Calculated properties

Within the RPA on the rivals' mixture (on r²SCAN's orbitals), trigonal Mg3Nb6O11 (P-3m1, #164) is found to have an energy relative to the competing phase assemblage in the random-phase approximation of -19 meV/atom.

Within r2SCAN meta-GGA, the (11-22) surface plane of hexagonal WAl5 (P6322, #182) is found to have a surface energy of 1.71 J m-2.

Within r²SCAN+rVV10, rhombohedral BiSb3S6 (R3m, #160) is found to have a modulus of rigidity (G) of 22 GPa and an elastic modulus of 56 GPa.

Within r2SCAN meta-GGA, the (132) surface plane of triclinic Ta7Nb8PtC16 (P-1, #2) is found to have a surface energy of 1.48 J m-2.